First-principles data

At the DFT-HSE06 level, a 2D sheet of MoS₂ (molybdenum(IV) sulfide) shows an E_vac − E_CBM of 4.1 eV.
According to DFT-PBEsol, a 2D sheet of Sb₂SeTe₂ (+1.5% biaxial strain in its plane) (remark: doubtful) has an E_vac − E_CBM of 4.9 eV.
According to DFT-r2SCAN, a 2D sheet of Al₂Bi₂As₃Br₃ (remark: doubtful) has an E_vac − E_CBM of 4.1 eV.
According to HSE06@PBE, a sheet of BiSbS3 has an E_vac − E_CBM of 4.7 eV.